We ran PBEsol on an individual tantalum atom adsorbed on the (111) surface of gold under an equibiaxial compressive strain of 3% (remark: the same calculation in r2SCAN+rVV10 missed its lab check on metal adatoms; the adatom is metastable, as it's lower once it enters or rearranges the surface; functionals disagree on its spin) and found that its ΔE_ads from the free atom (negative = exothermic) is -4.956 eV.
We ran PBEsol on one Re adatom on Si(111):F (one F on each surface Si) (remark: the same calculation in r2SCAN+rVV10 missed its lab check on metal adatoms; the adatom is metastable, as it's lower once it enters or rearranges the surface; an idealized termination) and found that its ΔE_ads from the free atom (negative = exothermic) is -5.041 eV.
When isolated W_ad on Cu(100) with a 1/4 ML C adlayer is calculated with PBEsol (remark: the same calculation in r2SCAN+rVV10 missed its lab check on metal adatoms; a lower site may have been missed; the adatom is metastable, as it's lower once it enters or rearranges the surface; functionals disagree on its spin; the added element's arrangement is assumed), the ΔE_ads from the free atom (negative = exothermic) is -5.617 eV.
We ran RPBE on an individual nickel atom adsorbed on the (111) surface of iridium under an equibiaxial compressive strain of 1.5% (remark: the same calculation in r2SCAN+rVV10 missed its lab check on metal adatoms) and found that its ΔE_ads from the free atom (negative = exothermic) is -3.492 eV.